DFT results

r²SCAN run on Au2Y3Ca (space group Pmc21) finished: main component Vzz of the EFG tensor at Ca = -0.30 ×10²¹ V/m², electric field gradient asymmetry η at the calcium nucleus = 0.13, Ca quadrupolar coupling magnitude = 0.294 MHz, highest-frequency Ca NQR line = 0.063 MHz